Q: What does B2GP-PLYP-D3(BJ)//ωB97X-D3(BJ) give for the gas-phase electron-impact dissociative ionization Zn(allyl) + e⁻ → allyl⁺ + Zn + 2e⁻ (remark: not checked against measurements)?
A: The thermochemical threshold at 0 K is 8.07 eV.

Q: What does HSE06 ΔSCF on r2SCAN+rVV10 geometries give for an Al atom (bonded to 3 Cl, and to O of the surface) of intact adsorbed AlCl3 on α-cristobalite SiO2(101) with 4.9 single silanols per nm² (coverage 0.61 per nm²) (remark: its lab check passed, but had no case like this; its calibration, in a metal, may not carry over)?
A: The binding energy E$_b$ of the aluminum 2p3/2 level with respect to the vacuum level of the surface without adsorbates (calibrated to one measured line) is 81.03 eV.